First-principles data

With r2SCAN+rVV10, we obtain for Ag2BaS2(0001) [P-3m1] on HfS2(0001) [P-3m1] a W_sep of 0.52 J/m^2, a shortest film–substrate distance of 2.74 Å and an interface dipole of -0.34 eV. With r2SCAN+rVV10, we obtain for Hf2S(0001) [P6_3/mmc] on Ta2AlC(0001) [P6_3/mmc] a W_sep of 4.47 J/m^2, a shortest film–substrate distance of 2.72 Å and a contact potential difference of -0.79 eV.